compound; case; functional; remark; Bader charge of the reacting Hf atom in the activated complex [e]; Bader charge of the reacting O atom in the activated complex [e]
chlorinated (-111) surface of monoclinic HfO2, with 2.3 terminal and 6.9 bridging Cl per nm²; etch step *HfCl2 + *O + HF(g) + HF(g) → *HfCl2-F + *O-H + HF(g) (HF splitting its H-F bond over HfCl2 and O, with a second HF as the proton's relay), at a site where one Hf atom starts bonded to O at 1.98, O at 2.03, O at 2.06, O at 2.17, O at 2.31, Cl at 2.42, Cl at 2.73 Å, 1.31 nm² cell; r2SCAN+rVV10; includes the strain of a crowded layer; 2.66; -1.36